Computed values

compound	symmetry	method	remark	result
Ca₆N₃I₂Cl	No. 164	HSE06	-	calculated min. direct gap 3.49 eV; calculated E_g^SOC 3.12 eV; calculated lowest direct bandgap including spin-orbit interaction 3.26 eV
CaAuSi	No. 44	r²SCAN	metallic, and in good metals electrons carry most of the heat	B/G ratio 1.65; longitudinal acoustic velocity 4.55 km/s; S-wave velocity V_S 2.63 km/s; v_m 2.92 km/s; Debye temperature (Θ_D) 320 K; minimum phonon thermal conductivity 0.74 W m⁻¹ K⁻¹
Cs₃NdAs₂O₆	No. 164	r²SCAN	4f levels left out	energy above the ground-state hull 0.0 meV atom⁻¹; ρ_calc 5.05 g cm⁻³
Tb₆IrBr₁₀	No. 2	r2SCAN+rVV10	-	distance between the nearest terbium and iridium atoms 2.63 Å; distance between the nearest terbium and bromine atoms 2.80 Å
SrPd2SnAs	P4/nmm	r²SCAN	-	As 4s electron count per atom (filled states) 1.7; E_F-referenced center of mass of the occupied As 4s partial DOS -11.09 eV; As 4p electron count per atom (filled states) 3.8; E_F-referenced center of mass of the occupied As 4p partial DOS -3.34 eV
Ba₄Zn₄N	No. 139	r²SCAN	-	density of states at the Fermi energy 0.74 per eV per atom
NH₄FeBP₂O₈(OH)	No. 14	r2SCAN+U	-	m*_DOS (electrons) 28 m_e; effective DOS N_c (T = 300 K) 3.7e+21 cm⁻³; E(next same-spin CB) − E(lowest CB) 0.01 eV; hole effective mass 5.4 m_e; density of states effective mass of holes 6.5 m_e; effective DOS N_v (T = 300 K) 4.1e+20 cm⁻³
Ba₂CaMg	No. 99	r²SCAN	-	net magnetization 0.07 μB/atom
Rb2KPuF6	C2/m	r2SCAN+U	-	formation energy from the elements -3.42 eV per atom
Y₂ScZrP₄	No. 10	r²SCAN	-	unscreened Drude plasma frequency ħω_p 4.12 eV; lowest plasmon energy 17.24 eV; solar absorptance at zero transmittance 60 %; luminous transmittance of a 10 nm thick film 36 %; hyperbolic spectral bandwidth Δ(ħω) 0.00 eV; mean ε2 over 800–2500 nm (interband only, no Drude term) 4.0
NaAgRuF₆	No. 163	r²SCAN	-	VBM offset between the two spin channels 0.51 eV; width of the fully spin-polarized energy window above the CBM 1.61 eV
AlTa(PO₄)₂(SO₄)	No. 9	r²SCAN	-	energy separation between the two highest valence bands 0.16 eV